Computed values

Formula	System	Functional	Remark	Electric quadrupole interaction constant C_Q(⁶⁷Zn) [MHz]	η (EFG)
amorphous Ga-Zn mixed oxide with a molar Ga-to-Zn ratio of 1:5	Zn atom (bonded to 5 O; 3.92 Å from the defect) at an O vacancy (charge +2; the missing O was bonded to 4 Zn; nearest metals Zn at 2.1 Å, Zn at 2.4 Å, Zn at 2.6 Å, Zn at 3.0 Å and Ga at 3.2 Å)	r2SCAN meta-GGA	such values missed their lab check; a learned potential made the glass; includes a lasting rearrangement of the glass	-15.0	0.88
amorphous Ga-Zn mixed oxide with a molar Ga-to-Zn ratio of 1:2	Zn atom (with a share of the trapped electrons; neighbours O at 2.01 and 2.05 Å; nearest metal Zn at 2.43 Å; 2.66 Å from the defect) at interstitial H (charge -1; as a hydroxyl; nearest metals Ga at 2.5 Å, Zn at 2.6 Å, Ga at 2.7 Å, Zn at 2.7 Å and Zn at 2.7 Å)	HSE06 on r2SCAN geometries	such values missed their lab check; a learned potential made the glass; metals trap two of the electrons, and in HSE06 such forms are almost never as stable as charge +1	34.5	0.27
amorphous In-Zn mixed oxide with a molar In-to-Zn ratio of 1:3	Zn atom (neighbours O at 1.86, 1.87 and 1.94 Å; nearest metal Zn at 3.03 Å; 2.13 Å from the defect) at an O vacancy (charge +2; the missing O was bonded to 1 In and 3 Zn; nearest metals Zn at 2.1 Å, Zn at 2.1 Å, In at 2.5 Å, Zn at 2.8 Å and In at 3.3 Å)	HSE06 on r2SCAN geometries	such values missed their lab check; a learned potential made the glass	53.8	0.47